Calculated properties

formula; case; method; remark; min(apc, bpc, cpc) [Å]; intermediate pseudocubic lattice constant [Å]; max(apc, bpc, cpc) [Å]
dual cation-doped m-ZrO2 (P21/c) with La on 6.25% and Ti on 3.12% of cation sites and charge-compensating vacancies on 1.56% of O sites; fully relaxed, single Zr29La2TiO63 SQS; r²SCAN+rVV10; not checked against measurements; 5.175; 5.249; 5.300
monoclinic HfO2, space group P21/c, with La on 12.5% and W on 6.25% of cation sites; fully relaxed, single Hf26La4W2O64 SQS; r²SCAN; "not checked against measurements; the monoclinic phase is strongly distorted"; 5.141; 5.213; 5.497
tetragonal (P42/nmc) ZrO2 with Pb on 9.38% of the cation sites and compensating vacancies on 4.69% of the O sites; stress-free, one quasi-random Zr29Pb3O61 cell; LDA; "not checked against measurements; the tetragonal cell is distorted, and is tetragonal only on average"; 5.083; 5.084; 5.127
antipolar orthorhombic (Pbca) ZrO2 doped with 3.12 cat.% Mg, charge-compensated by oxygen vacancies on 1.56% of the O sites; coherent with the (001) plane of the polar phase at +2% biaxial strain, in its own most stable orientation, one SQS supercell (Zr31MgO63); LDA; not checked against measurements; 4.907; 5.115; 5.307
charge-compensated Ca-doped tetragonal Hf0.5Zr0.5O2 (P42/nmc) with Ca on 3.12% of cation sites and vacancies on 1.56% of O sites; coherent with the (111) plane of the polar phase at +2% biaxial strain, in its own most stable orientation, one SQS supercell (Zr16Hf15CaO63); PBEsol; "not checked against measurements; the tetragonal cell is distorted, and is tetragonal only on average"; 5.091; 5.092; 5.214
antipolar orthorhombic (Pbca) HfO2 doped with 3.12 cat.% Ba, charge-compensated by oxygen vacancies on 1.56% of the O sites; coherent with the (001) plane of the polar phase at +1% biaxial strain, in its own most stable orientation, one SQS supercell (Hf31BaO63); r²SCAN; not checked against measurements; 4.989; 5.083; 5.322
co-substituted antipolar Pbca-ZrO2 with Ga at a cation fraction of 3.12% and F at an anion fraction of 1.56%; fully relaxed, single Zr31GaO63F SQS; LDA; not checked against measurements; 4.981; 5.026; 5.206
tetragonal (P42/nmc) Hf0.5Zr0.5O2 with Ge on 25% of the cation sites; stress-free, one quasi-random Hf12Zr12Ge8O64 cell; LDA; "not checked against measurements; the tetragonal cell is distorted, and is tetragonal only on average"; 4.932; 4.970; 5.180
non-polar orthorhombic (Pbcn) HfO2 with Zr on 25% of the cation sites, with the dopants filling adjacent cation planes in turn, normal to the polar phase's b axis; stress-free, Hf24Zr8O64 cell; PBEsol; -; 4.924; 5.200; 5.708
Ga-doped monoclinic HfO2 (P21/c) with Ga on 18.8% of cation sites and charge-compensating vacancies on 4.69% of O sites; fully relaxed, single Hf26Ga6O61 SQS; LDA; not checked against measurements; 5.041; 5.066; 5.213
Gd/Nb co-doped tetragonal HfO2 (P42/nmc) with 3.12% Gd and 3.12% Nb on the cation sites; fully relaxed, single Hf30GdNbO64 SQS; HSE06; not checked against measurements; 5.068; 5.072; 5.204
polar orthorhombic HfO2 with Ti substituting for 6.25% of the cations; coherent with the (111) plane of the polar phase at +2% biaxial strain, in its own most stable orientation, one SQS supercell (Hf30Ti2O64); r²SCAN; not checked against measurements; 5.047; 5.073; 5.311
tetragonal (P42/nmc) HfO2 with Gd on 6.25% of the cation sites and compensating vacancies on 1.56% of the O sites; clamped to the polar phase's (111) plane at -1% biaxial strain, in its own lowest orientation, one quasi-random Hf30Gd2O63 cell; r²SCAN+rVV10; "not checked against measurements; the tetragonal cell is distorted, and is tetragonal only on average"; 5.079; 5.105; 5.154
tetragonal (P42/nmc) ZrO2 with Al on 3.12% of the cation sites, Y on 3.12% of the cation sites and compensating vacancies on 1.56% of the O sites; stress-free, one quasi-random Zr30AlYO63 cell; r²SCAN+rVV10; not checked against measurements; 5.083; 5.084; 5.190
charge-compensated Gd-doped tetragonal Hf0.5Zr0.5O2 (P42/nmc) with Gd on 12.5% of cation sites and vacancies on 3.12% of O sites; fully relaxed, single Hf14Zr14Gd4O62 SQS; HSE06; "not checked against measurements; the tetragonal cell is distorted, and is tetragonal only on average; nearer to cubic than to tetragonal"; 5.129; 5.143; 5.144
charge-compensated Lu-doped tetragonal Hf0.5Zr0.5O2 (P42/nmc) with Lu on 6.25% of cation sites and vacancies on 1.56% of O sites; coherent with the (001) plane of the polar phase at 0% biaxial strain, in its own most stable orientation, one SQS supercell (Hf15Zr15Lu2O63); r²SCAN; "not checked against measurements; the tetragonal cell is distorted, and is tetragonal only on average"; 5.062; 5.104; 5.272
Fe-doped monoclinic Hf0.5Zr0.5O2 (P21/c) with Fe on 6.25% of cation sites and charge-compensating vacancies on 1.56% of O sites; fully relaxed, single Hf15Zr15Fe2O63 SQS; r²SCAN+rVV10; not checked against measurements; 5.111; 5.181; 5.277
Ge-substituted Hf0.5Zr0.5O2 with the tetragonal P42/nmc structure and an Ge cation fraction of 18.8%; fully relaxed, single Hf13Zr13Ge6O64 SQS; LDA; "not checked against measurements; the tetragonal cell is distorted, and is tetragonal only on average"; 4.958; 4.984; 5.175
tetragonal (P42/nmc) Hf0.5Zr0.5O2 with Ca on 6.25% of the cation sites and compensating vacancies on 3.12% of the O sites; clamped to the polar phase's (111) plane at +2% biaxial strain, in its own lowest orientation, one quasi-random Hf15Zr15Ca2O62 cell; PBEsol; "not checked against measurements; the tetragonal cell is distorted, and is tetragonal only on average"; 5.111; 5.112; 5.205
charge-compensated Sc-doped tetragonal Hf0.5Zr0.5O2 (P42/nmc) with Sc on 6.25% of cation sites and vacancies on 1.56% of O sites; coherent with the (111) plane of the polar phase at -3% biaxial strain, in its own most stable orientation, one SQS supercell (Hf15Zr15Sc2O63); PBEsol; "not checked against measurements; the tetragonal cell is distorted, and is tetragonal only on average"; 5.112; 5.119; 5.245
non-polar orthorhombic (Pbcn) HfO2 with Sr on 6.25% of the cation sites and compensating vacancies on 3.12% of the O sites, with the dopants filling adjacent cation planes in turn, normal to the polar phase's b axis; Hf30Sr2O62 periodic cell, no epitaxial constraint, relaxed lattice; r²SCAN; not checked against measurements; 4.954; 5.246; 5.713
HfO2 (polar orthorhombic Pca2₁) doped with Ca on 3.12% of the cation sublattice and charge-balanced by vacancies on 1.56% of O sites; coherent with the (001) plane of the polar phase at -1% biaxial strain, in its own most stable orientation, one SQS supercell (Hf31CaO63); r²SCAN; not checked against measurements; 4.983; 5.111; 5.198
Y-doped monoclinic HfO2 (P21/c) with Y on 6.25% of cation sites and charge-compensating vacancies on 1.56% of O sites; coherent with the (001) plane of the polar phase at +3% biaxial strain, in its own most stable orientation, one SQS supercell (Hf30Y2O63); r²SCAN; not checked against measurements; 5.109; 5.197; 5.419
Ti-doped antipolar orthorhombic Pbca ZrO2 with 6.25% of the cation sites occupied by Ti; coherent with the (111) plane of the polar phase at 0% biaxial strain, in its own most stable orientation, one SQS supercell (Zr30Ti2O64); LDA; not checked against measurements; 4.974; 5.016; 5.198
antipolar orthorhombic (Pbca) HfO2 doped with 3.12 cat.% Mg, charge-compensated by oxygen vacancies on 1.56% of the O sites; coherent with the (111) plane of the polar phase at +1% biaxial strain, in its own most stable orientation, one SQS supercell (Hf31MgO63); r²SCAN+rVV10; not checked against measurements; 5.024; 5.073; 5.246
tetragonal-phase HfO2 with space group P42/nmc; εxx = εyy = -1% referred to the polar phase's (001) plane, this phase's own lowest-energy orientation; r²SCAN; not checked against measurements; 4.980; 5.081; 5.194
tetragonal P42/nmc ZrO2 with Al substituting 12.5% of the cation sites and F substituting 6.25% of the anion sites; fully relaxed, single Zr28Al4O60F4 SQS; PBEsol; not checked against measurements; 5.028; 5.060; 5.201
tetragonal (P42/nmc) ZrO2 with Ge on 3.12% of the cation sites and uncompensated vacancies on 3.12% of the O sites; stress-free, one quasi-random Zr31GeO62 cell; HSE06; not checked against measurements; 5.075; 5.076; 5.195
antipolar orthorhombic (Pbca) Hf0.5Zr0.5O2 doped with 6.25 cat.% La, charge-compensated by oxygen vacancies on 1.56% of the O sites; coherent with the (001) plane of the polar phase at -2% biaxial strain, in its own most stable orientation, one SQS supercell (Hf15Zr15La2O63); r²SCAN+rVV10; not checked against measurements; 4.965; 5.176; 5.279
tetragonal (P42/nmc) Hf0.5Zr0.5O2 with Sr on 6.25% of the cation sites and compensating vacancies on 3.12% of the O sites; clamped to the polar phase's (111) plane at 0% biaxial strain, in its own lowest orientation, one quasi-random Hf15Zr15Sr2O62 cell; r²SCAN; "not checked against measurements; the tetragonal cell is distorted, and is tetragonal only on average"; 5.138; 5.154; 5.171
tetragonal (P42/nmc) Hf0.5Zr0.5O2 with Be on 6.25% of the cation sites and compensating vacancies on 3.12% of the O sites; stress-free, one quasi-random Hf15Zr15Be2O62 cell; r²SCAN+rVV10; not checked against measurements; 5.049; 5.062; 5.156
antipolar orthorhombic (Pbca) Hf0.5Zr0.5O2 with In on 12.5% of the cation sites and Ta on 12.5% of the cation sites; stress-free, one quasi-random Hf12Zr12In4Ta4O64 cell; r²SCAN+rVV10; not checked against measurements; 5.001; 5.062; 5.226